α-cristobalite SiO₂(101) surface with 4.9 single silanol groups per nm², band of the C-O stretch of CO bonded to Ru (the lower in wavenumber of 2 such; one mode per cell) at the reacting site before the step O-Ru(C5H5)(CO)2* + H2O → O-Ru(OH)(CO)2* + CpH (earlier: RuCpEt(CO)2 binds at O-H and loses Et as C2H6), cell area 1.6 nm² by rev-vdW-DF2 (remark: such values missed their lab check in r2SCAN+rVV10) → harmonic wavenumber 1978 cm⁻¹